Calculated properties

Zr2Ga (space group I4/mcm), r2SCAN structure by LAK => ρ₀λ product along a (constant mean free path approximation) 15.1 ×10⁻¹⁶ Ω m², (ρ₀λ)_c, constant mean free path 9.29 ×10⁻¹⁶ Ω m², resistivity × mean free path (constant MFP, based on direction-averaged conductivity) 12.5 ×10⁻¹⁶ Ω m²
low-density a-InGaZnO$_4$ (ρ = 5.53 g/cm³), Ga atom (neighbours O at 1.83, 1.85 and 1.90 Å; nearest metal Zn at 2.87 Å; 1.69 Å from the defect) with the most spin in its sphere at an O vacancy (charge +1; the missing O was bonded to 1 In, 1 Ga and 1 Zn; nearest metals Ga at 1.7 Å, Zn at 1.9 Å, In at 2.3 Å, Ga at 2.8 Å and Ga at 3.3 Å) by r2SCAN (remark: not checked against measurements; a learned potential made the glass; this method's Ga and In couplings were 30 to 70% too small in two measured radicals; the isotropic part lacks core polarization; this form is never the stable one in HSE06) => A$_{iso}$(⁶⁹Ga) 1586 MHz, smallest-magnitude principal value of the ⁶⁹Ga hyperfine tensor 1521 MHz, intermediate-magnitude principal value of the ⁶⁹Ga hyperfine tensor 1522 MHz, largest-magnitude ⁶⁹Ga A-tensor principal component 1717 MHz